* HfSc$_{2}$Zn (#123): r²SCAN sizes of spin moments (with spin-orbit coupling, Hf) 0.14 μB
* La3Ga4Ge2 (C2/m): r²SCAN electrons per atom (filled shells, La 5d) 2.1, band centre from the Fermi level (filled shells, La 5d) -1.97 eV, electrons per atom (filled shells, La 4f) 0.1, band centre from the Fermi level (filled shells, La 4f) -1.68 eV, electrons per atom (filled shells, Ga 4s) 1.0, band centre from the Fermi level (filled shells, Ga 4s) -6.94 eV
* AgAu$_{4}$Zn$_{15}$ (#123): r²SCAN absorption of a small sphere in water (400 to 700 nm) 10 μm²/μm³, absorption of a small sphere in water (700 to 1350 nm) 1.6 μm²/μm³
* P$_{3}$Sc$_{2}$Ti (#12): r²SCAN elastic constant (C44) 93.4 GPa, elastic constant (C55) 92.8 GPa, elastic constant (C66) 76.3 GPa, elastic constant (C15) -23.8 GPa, elastic constant (C25) 23.9 GPa, elastic constant (C35) -0.1 GPa